Calculated properties

With LDA, we obtain for Fe6AlGaSi4 in P6/mmm a bulk modulus of 193 GPa.
Calculations on Co7PdMn4Ga4 in Amm2, orthorhombic (middle one of the dopant pairs) with PBEsol yield a shortest distance between the two Pd atoms of 4.024 Å.
With PBEsol, we obtain for the neutral Zn vacancy (8-fold site) in Ca2Zn3Ga4Al in P-4m2, tetragonal (30-atom cell, μ_i = μ_i(pure element)) a defect formation energy of 1.35 eV.
Calculations on LaAu3 in P63/mmc with r²SCAN+SOC yield an energy of formation of -0.73 eV/atom.
With EAM (force field), we obtain for TiMo2 in P-3m1, trigonal a lowest optical phonon at the zone centre (negative if imaginary) of 149.8 cm⁻¹.
Calculations on Zr4IrPt(101) in P4/mcc, tetragonal (film thickness 4.2 Å) with HSE06 yield a work function of 3.51 eV.
With r²SCAN+SOC, we obtain for Ru2Pt3 in R-3m, rhombohedral a volume of 14.6 Å³/atom.
With HSE12s, we obtain for TaNiSi(11-20) in R-3m, rhombohedral (film thickness 7.7 Å) a theoretical band gap of 0.00 eV.
With r2SCAN, we obtain for a neutral Pd-on-Au antisite defect in Pd6AuZn in P4/mmm, tetragonal (32-atom cell, μ_i = μ_i(pure element)) a defect formation energy of 0.16 eV.
Measurements on V3Al (Pm-3n) find a band gap of 0 eV (A15, a metal, no gap). Calculations on V3Al in Pm-3n, cubic with HISS yield a theoretical band gap of 0.00 eV.
Calculations on Sc2CrReCSi2 in P1 with HSE06 yield a density of states within about 0.4 eV of the Fermi level of 0.349 states/eV per atom.
Calculations on Ni2AlP(001) in P21/c, monoclinic (film thickness 7.8 Å) with HISS yield a theoretical band gap of 0.00 eV.